Calculated properties

r2SCAN+rVV10 predicts that defective SrTiO3 in the perovskite structure with 1 O vacancy and 2 Ti-site Sc per 4 f.u. (zero-stress geometry with Cm symmetry, lowest-energy atomic arrangement found, axes chosen so that apc ≤ bpc ≤ cpc) (remark: this method missed its lab check; omits the quantum motion that keeps real SrTiO3 non-polar) has a wavenumber of the soft transverse optical phonon polarised along a of 152 cm⁻¹, a soft-mode frequency ωs in the b direction of 184 cm⁻¹, a c-axis soft-mode frequency of 115 cm⁻¹, a relative weight of the soft mode in the phonon part of the permittivity (E ∥ a) of 0.18, a soft-mode dielectric strength normalised to the sum over all polar phonons (E ∥ b) of 0.13 and a relative contribution of the soft mode to the lattice dielectric constant along c of 0.24.